Calculated properties

Compound; Case; Functional; Remark; Common logarithm of the defect's diffusion coefficient in cm² s⁻¹, charge state +2, 100 °C; Common logarithm of the defect's diffusion coefficient in cm² s⁻¹, charge state +2, 200 °C; Common logarithm of the defect's diffusion coefficient in cm² s⁻¹, charge state +2, 300 °C; Common logarithm of the defect's diffusion coefficient in cm² s⁻¹, charge state +2, 400 °C
missing oxygen atom in a low-density amorphous InGaZnO4 network of 5.53 g/cm³; N = 168 atoms, sample 5; HISS + transition-state theory with r²SCAN prefactors; "a learned potential made the glass; not checked against measurements; corrected for the glass's own relaxation"; -25.0; -19.8; -16.4; -14.1